Calculated properties

* B2NP (space group I-42d), -1.2% biaxial strain in the (001) plane: r2SCAN meta-GGA strain-induced change in total energy 4.686 meV atom⁻¹, mean in-plane stress σ$_{∥}$ (positive = tensile) -7.103 GPa
* ordered Hg$_{0.6}$Zn$_{0.4}$Te (space group I$\bar{4}$m2, no. 119), +2.4% [001] uniaxial strain: r2SCAN meta-GGA strain-induced change in total energy 1.762 meV atom⁻¹, σ (uniaxial, tension positive) 0.744 GPa
* MnFe$_{2}$Co$_{3}$ (space group P4/mmm, no. 123), under biaxial strain of -2.4% in the (110) plane: MACE-MPA-0 (machine-learned potential) strain-induced change in total energy 18.32 meV atom⁻¹, mean in-plane stress σ$_{∥}$ (positive = tensile) -10.86 GPa
* Mg$_{3}$Cd$_{3}$Se$_{2}$Te$_{4}$ (space group P3m1, no. 156), under biaxial strain of +1% in the (0001) plane: MACE-MPA-0 (machine-learned potential) strain-induced change in total energy 1.291 meV atom⁻¹, mean in-plane stress σ$_{∥}$ (positive = tensile) 0.614 GPa
* ordered Al$_{0.5}$Ga$_{0.5}$Sb$_{0.25}$As$_{0.75}$ (space group Pmm2, no. 25), under biaxial strain of -0.75% in the (001) plane: DFT-LDA strain-induced change in total energy 0.940 meV atom⁻¹, mean in-plane stress σ$_{∥}$ (positive = tensile) -0.824 GPa
* ZB InP, under biaxial strain of +2% in the (110) plane, other dimensions fixed: DFT (PBEsol) strain-induced change in total energy 9.534 meV atom⁻¹, mean in-plane stress σ$_{∥}$ (positive = tensile) 2.902 GPa
* SnSiO4 (space group I-4), +1.5% biaxial strain in the (001) plane: r2SCAN meta-GGA strain-induced change in total energy 0.315 meV atom⁻¹, mean in-plane stress σ$_{∥}$ (positive = tensile) 0.400 GPa
* MgC2 (space group P42/mnm), +1% biaxial strain in the (001) plane, other dimensions held: DFT (PBEsol) strain-induced change in total energy 1.882 meV atom⁻¹, mean in-plane stress σ$_{∥}$ (positive = tensile) 2.428 GPa
* YAlF6 (space group Fm-3m), -3% biaxial strain in the (001) plane: PET-OMat-S (machine-learned potential) strain-induced change in total energy 25.48 meV atom⁻¹, mean in-plane stress σ$_{∥}$ (positive = tensile) -9.042 GPa
* 2H-WTe2 (space group P63/mmc), +1.6% uniaxial strain along [0001], other dimensions held: r2SCAN+rVV10 strain-induced change in total energy 0.822 meV atom⁻¹, σ (uniaxial, tension positive) 0.611 GPa
* 3R-MoS2 (space group R3m), +1% uniaxial strain along [1-100]: r2SCAN+D3(BJ) strain-induced change in total energy 1.169 meV atom⁻¹, σ (uniaxial, tension positive) 2.096 GPa
* AuAsO2 (space group P21/m), +1.6% biaxial strain in the (001) plane, other dimensions held: r2SCAN meta-GGA strain-induced change in total energy 2.083 meV atom⁻¹, mean in-plane stress σ$_{∥}$ (positive = tensile) 1.274 GPa
* wurtz-stannite Cu$_{2}$ZnSiS$_{4}$, +0.75% [001] uniaxial strain: PET-MAD-S 1.6 (machine-learned potential) strain-induced change in total energy 0.456 meV atom⁻¹, σ (uniaxial, tension positive) 1.067 GPa
* CdI2-type SiS$_{2}$ (space group P$\bar{3}$m1, no. 164), -0.5% [11$\bar{2}$0] uniaxial strain: r2SCAN+D3(BJ) strain-induced change in total energy 0.314 meV atom⁻¹, σ (uniaxial, tension positive) -1.060 GPa
* 2H-GaAs, under biaxial strain of -1.5% in the (11$\bar{2}$0) plane, other dimensions fixed: DFT-LDA strain-induced change in total energy 6.151 meV atom⁻¹, mean in-plane stress σ$_{∥}$ (positive = tensile) -2.987 GPa
* C54 TiSi$_{2}$ (space group Fddd, no. 70), -1.2% [001] uniaxial strain: DFT (PBEsol) (remark: doubtful) strain-induced change in total energy 2.498 meV atom⁻¹
* chalcopyrite CuAlS$_{2}$, +2% [001] uniaxial strain: DFT (PBEsol) strain-induced change in total energy 1.439 meV atom⁻¹, σ (uniaxial, tension positive) 1.307 GPa
* CdO (space group R3m, no. 160), +2% [0001] uniaxial strain: DFT (PBEsol) strain-induced change in total energy 1.194 meV atom⁻¹, σ (uniaxial, tension positive) 1.265 GPa
* β-GaS, +2.25% [0001] uniaxial strain: rev-vdW-DF2 strain-induced change in total energy 0.722 meV atom⁻¹, σ (uniaxial, tension positive) 0.645 GPa
* 2H-SiC (space group P63mc), +3.6% shear strain between [11-20] and [1-100]: PET-OMAD-S (machine-learned potential) strain-induced change in total energy 7.782 meV atom⁻¹, shearing stress 6.676 GPa
* zinc-blende AlN, under biaxial strain of -1% in the (001) plane: SevenNet-l3i5 (machine-learned potential) strain-induced change in total energy 1.787 meV atom⁻¹, mean in-plane stress σ$_{∥}$ (positive = tensile) -2.730 GPa
* ScIn$_{2}$N$_{3}$ (space group P$\bar{3}$m1, no. 164), under biaxial strain of -2.25% in the (0001) plane, other dimensions fixed: SevenNet-0 (machine-learned potential) strain-induced change in total energy 16.49 meV atom⁻¹, mean in-plane stress σ$_{∥}$ (positive = tensile) -9.771 GPa
* RbBrF$_{2}$ (space group P6$_{3}$/mmc, no. 194), under biaxial strain of +2% in the (0001) plane: AM05 strain-induced change in total energy 1.341 meV atom⁻¹, mean in-plane stress σ$_{∥}$ (positive = tensile) 0.368 GPa
* ordered Ba$_{0.25}$Ca$_{0.75}$S (space group Cmmm, no. 65), sheared by +3% between the [001] and [100] axes: PET-MAD-S 1.6 (machine-learned potential) strain-induced change in total energy 3.526 meV atom⁻¹, shearing stress 1.454 GPa